| compound | symmetry | case | functional | surface energy γ [J m⁻²] |
|---|---|---|---|---|
| (100) ordered Sn0.5Si0.5O2 surface | #31 | slab thickness = 5.9 Å | PBEsol | 0.96 |
| (010) ordered Ge0.5Si0.5O2 surface | #65 | slab thickness = 12.3 Å | r2SCAN | 1.23 |